hexagonal Eu5Bi3 in P6_3/mcm / r2SCAN+rVV10 / log moment slope with log volume -0.01 / hydrostatic bulk modulus 33.9 GPa